compound  symmetry  case  experiment  method  remark  result
ordered Ga0.2Al0.8N  #44  nitrogen-site carbon (next to 2 Al and 2 Ga), 20% C  -  PBE0  doubtful  calculated maximum bandgap in the neighbourhood of the Fermi energy 1.453 eV; total spin moment per cell 0.239 μ_B; maximum atom-resolved spin moment 0.066 μ_B
cubic strontium stannate  #221  -  -  PBE+D3(BJ)  -  bulk modulus B0 134 GPa
Sr2AsH  #123  arsenic-site tellurium, under -1% of biaxial strain in the (001) plane (on the ordered crystal's own axes), 1 in 8  -  GGA-PBE  -  a-axis length 5.045 Å; c 4.153 Å; average bond length at the dopant site (8 nearest neighbors) 3.397 Å; lattice volume change on a per-atom basis 0.626 %
(1 1 0)-oriented lithium gallate surface  #123  6.4 Å film  -  PBE+D3(BJ)  -  E_surf 0.89 J m⁻²
(1 0 0)-oriented WGeSi surface  #12  8.3 Å film  -  GGA-PBEsol  -  E_surf 2.17 J m⁻²
(1 1 0)-oriented TiFe surface  #221  16.5 Å film  -  GGA-PBEsol  -  average DOS within approximately ±0.2 eV of the Fermi level 0.560 states/eV per atom
CdGeI4  #6  two-dimensional (2D) nanosheet, 1 layer  -  PBE+D3(BJ)  -  electron affinity (EA) 3.89 eV
hafnium oxide  #137  -  HfO2 (phase not stated): smallest direct gap 5.9 eV  GGA-PBE  -  calculated Eg^dir 4.741 eV
CuAl2-type Ta2Ni  I4/mcm  Co substituting for Ni, 1 in 8  -  GGA-PBEsol  -  energy of substitution -0.07 eV
In6As2SbP3  #8  -  -  PET-OMat-S (machine-learned potential)  -  modulus of rigidity (Hill average) 18.92 GPa; polycrystalline Young's modulus (Hill) 49.81 GPa; maximum zone-centre phonon frequency ω_max of the modelled cell 317.2 cm⁻¹
(10-10)-oriented Na2Pt surface  #194  4.2 Å film  -  GGA-PBEsol  -  WF 2.04 eV
WZ aluminum arsenide  -  aluminum-site germanium, 25% Ge  -  GGA-PBEsol  -  calculated energy separation between the highest filled and lowest empty states 0.000 eV